DFT results

C16H14N2O4Pb (space group C2/c), (010) surface, ending in 2 H over 2 H and C2N2, from the bulk band edges; hybrid DFT (HSE06); electron affinity: 2.57 eV
Sr2P2O7 (space group Pnma), (011) surface, ending in Sr over O, from the bulk band edges; DFT (r2SCAN); electron affinity: -0.49 eV
bridgmanite (MgSiO3) (space group Pnma), (120) surface plane, outermost layer O, subsurface O and MgO, from the bulk band edges; DFT (r2SCAN); electron affinity: 0.50 eV
WTeO6 (space group R-3), (10-11) surface, ending in half a plane of Te over O, from the bulk band edges; hybrid DFT (HSE06); electron affinity: 4.67 eV
La3BeVS7 (space group P63), (10-10) surface, ending in La over S, S and BeS, from the bulk band edges; DFT (r2SCAN); electron affinity: 2.30 eV
RbW3Cl9 (space group P-3), (10-10) surface, ending in 2 Cl over Cl, from the bulk band edges; r²SCAN+U; electron affinity: 4.43 eV
(001) SrMnGe surface (space group P4/nmm), outermost layer Sr, subsurface Ge, from the bulk band edges; DFT (r2SCAN); electron affinity: 1.92 eV
AgInGa4Te8 (space group C2), (100) surface, ending in Te (out of GaTe2) over GaTe (out of GaTe2) and Te, from the bulk band edges; hybrid DFT (HSE06); electron affinity: 4.59 eV
SrBi2O6 (space group P63/mcm), (10-12) surface, ending in O over O and Bi, from the bulk band edges; DFT (r2SCAN); electron affinity: 5.85 eV
(100) Nd2Ta2O7Cl2 surface (space group C2/m), outermost layer Cl (out of OCl), subsurface Nd, O (out of OCl) and O, from the bulk band edges; hybrid DFT (HSE06) (remark: 4f levels left out); electron affinity: 4.14 eV
SrLaO2(O2) (space group Cm), (100) surface plane, outermost layer O, subsurface La, from the bulk band edges; hybrid DFT (HSE06); electron affinity: 2.45 eV
(100) TiWO4 surface (space group P2/m), outermost layer O, subsurface 2 O and Ti2W, from the bulk band edges; r²SCAN+U; electron affinity: 5.01 eV